Calculated properties

At the r²SCAN+rVV10 level, Tl2Pb2US6 [C2/m] shows an E above hull of 47 meV atom⁻¹, an energy of cohesion of 4.08 eV atom⁻¹, a volumetric mass density of 6.55 g/cm^3 and a formation energy E$_f$ calculated with spin–orbit coupling (SOC) of -0.810 eV atom⁻¹.